Crystal	Symmetry	Method	Theoretical smallest direct gap [eV]
Ge2SbAsS5	P3m1, trigonal	HSE06@PBE	0.747